Q: What does RPBE//rev-vdW-DF2 give for the surface reaction SiCl₃F_ads → SiCl₃_ads + F_ads on CoSi₂(110), Co/Si termination (remark: the path may rise further; only an estimate, as no saddle converged)?
A: The energy of the transition state relative to the gas-phase reactant is 1.14 eV.

Task: estimate the r2SCAN+rVV10//rev-vdW-DF2 result for the reaction Ti(N(CH3)2)2Cl2* → Ti(N(CH3)2)2Cl* + Cl* on Si-terminated C54-TiSi2(111) precovered with 8.8 Cl per nm² (1.36 nm² cell) (remark: the same calculation in rev-vdW-DF2 missed its lab check on clean surfaces' barriers; the barrier may be too high, as the path starts above the reactants' lowest state; the saddle has no imaginary mode on a rigid slab; the surface itself rearranges; counts from the reactant's rearranged layer; the top may be too high, as its layer is in a higher form than the reactant's; the search may have missed a lower arrangement of the layer; may include a further rebuilding of the surface).
Answer: energy of the transition state relative to the gas-phase reactant 1.51 eV

Q: What does optB88-vdW//rev-vdW-DF2 give for the reaction Mo((CH3)3CN)2Cl2* → Mo((CH3)3CN)Cl2* + (CH3)3CN* on Mo(110) precovered with 3.4 C2H5 per nm² (1.75 nm² cell) (remark: the same calculation in rev-vdW-DF2 missed its lab check on clean surfaces' barriers)?
A: The energy of the transition state relative to the gas-phase reactant is -3.47 eV and the energy of the transition state less that on the clean surface, both relative to the gas is 1.62 eV.

Q: What does rev-vdW-DF2 give for the reaction Ni(iPr-amd)2* → Ni(CH3CH(CH3)NC(CH2)NCH(CH3)CH3)(iPr-amd)* + H* on Ni/Si-terminated NiSi(111) precovered with 3.9 Cl per nm² (1.54 nm² cell, iPr-amd: N,N'-diisopropylacetamidinate) (remark: this method missed its lab check on clean surfaces' barriers; the saddle has no imaginary mode on a rigid slab; the surface itself rearranges; the layer rearranges into a higher form than its reference, and a lower one may exist; the search may have missed a lower arrangement of the layer)?
A: The energy of the transition state relative to the gas-phase reactant is -0.81 eV.

Task: estimate the optB88-vdW//rev-vdW-DF2 result for Al(CH₃)₂F(ads) → Al(CH₃)₂(ads) + F(ads) on the Rh(100) surface (remark: the same calculation in rev-vdW-DF2 missed its lab check; only an estimate, as no saddle converged; a reactant or product has no intact minimum).
Answer: energy of the transition state relative to the gas-phase reactant -0.37 eV

Task: estimate the optB88-vdW//rev-vdW-DF2 result for the elementary step SiH₃N(C(CH₃)(NCH(CH₃)₂))(CH(CH₃)₂)* → SiH₂N(C(CH₃)(NCH(CH₃)₂))(CH(CH₃)₂)* + H* over Cu(111) (remark: the same calculation in rev-vdW-DF2 missed its lab check).
Answer: energy of the transition state relative to the gas-phase reactant -0.83 eV

Task: estimate the optB88-vdW//rev-vdW-DF2 result for the reaction H2O* → OH* + H* on Ru(0001) precovered with 1.9 (MeCp) per nm² (1.59 nm² cell) (remark: the same calculation in rev-vdW-DF2 missed its lab check on clean surfaces' barriers; any barrier to entering the layer is left out).
Answer: energy of the transition state relative to the gas-phase reactant 0.14 eV

Task: estimate the RPBE//rev-vdW-DF2 result for Cl transfer to the surface (NbCl₅* → NbCl₄* + Cl*) on the Si-terminated NbSi₂(101̄2) slab with a preadsorbed I layer of 5.2 atoms nm⁻² (supercell area of 1.53 nm²) (remark: any barrier to entering the layer is left out; only an estimate, as no saddle converged).
Answer: energy of the transition state relative to the gas-phase reactant 0.62 eV